When a neutral cesium vacancy defect (v_Cs) (8-fold site) in Cs3 Cu1 F6 (space group P1̄, #2) (30-site supercell, all Δμ = 0 relative to the elemental phases) is calculated with r²SCAN+D4 (remark: doubtful: it includes the strain energy of another functional's geometry), the defect formation energy is 5.7 eV. We ran v2-sregTM on Co2 Y3 Zn1 (space group P4/mmm, #123) and found that its density of states within about 0.2 eV of the Fermi level is 0.637 states/eV per atom, its spin polarisation near the Fermi level is 2.06 % and its largest spin moment on one atom is 1.030 μB. We ran SevenNet-l3i5 (machine-learned potential) on Ag1 Au2 In16 Ni5 (space group I222, #23) and found that its volume is 20 Å³/atom. When Ga3 Ni4 Sn1 Sr2 (space group C222, #21) is calculated with optB88-vdW, the density of states within about 0.4 eV of the Fermi level is 0.585 states/eV per atom. We ran DFT (PBEsol) on calcium substituting for barium (Ca_Ba) in Ba1 Co1 Si2 (space group Pmmn, #59) (1 of 8 replaced) and found that its density of states within about 0.4 eV of the Fermi level is 0.542 states/eV per atom. We ran HSE06 hybrid DFT on Sn substituting for Rh in PuRh3 (space group Pm-3m) (1 in 24) and found that its density of states within about 0.4 eV of the Fermi level is 0.576 states/eV per atom, its spin polarisation near the Fermi level is 3.61 %, its net spin moment of the cell is 26.91 μB and its largest spin moment on one atom is 4.146 μB. We ran r2SCAN meta-GGA on a neutral tin-on-nickel antisite (Sn_Ni) in Ni6 Sn1 Y12 (space group Im3̄, #204) (38-site supercell, all Δμ = 0 relative to the elemental phases) and found that its defect formation energy is -0.2 eV. When a neutral indium vacancy defect (v_In) (next to 3 As and 1 Sb) in As2 In4 N1 Sb1 (space group R3m, #160) (periodic cell with 32 atoms) is calculated with BEEF-vdW, the density of states within about 0.4 eV of the Fermi level is 0.310 states/eV per atom. We ran r2SCAN meta-GGA on Bi2 Ni1 Ti4 (101) (space group I4/mcm, #140) (10.8-Å-thick slab) and found that its density of states within about 0.2 eV of the Fermi level is 0.643 states/eV per atom, its spin polarisation near the Fermi level is 72.63 % and its largest spin moment on one atom is 0.869 μB. When a thin film exposing the (0001) face of Ir1 O6 Ru2 (film thickness ~8 Å, {111}-oriented with respect to the parent cubic axes, Se in place of the outermost O) is calculated with HSE06 hybrid DFT, the net moment is 0.3 μB/atom. When Ag5 Sc4 Zr1 (101) (space group P4/mmm, #123) (9.9-Å-thick slab) is calculated with SCAN+rVV10, the work function is 3.6 eV. When a neutral iron vacancy defect (v_Fe) in Al1 Fe1 Mn1 Ru1 (space group R3m, #160) (periodic cell with 32 atoms) is calculated with DFT (PBEsol), the spin polarisation near the Fermi level is -3.97 %, the net spin moment of the cell is 0.512 μB and the largest spin moment on one atom is 2.450 μB.